a collision-limit estimate on ωB97M(2)//PBE0-D3(BJ) gives the gas-phase reaction SiCl(OiPr)3 → Si(OiPr)3 + Cl (remark: not checked against measurements) an upper limit of log10 k∞ (k∞ in s⁻¹) at 200 °C of -38.4, an upper limit of log10 k∞ (k∞ in s⁻¹) at 300 °C of -28.6 and an upper limit of log10 k∞ (k∞ in s⁻¹) at 400 °C of -21.8.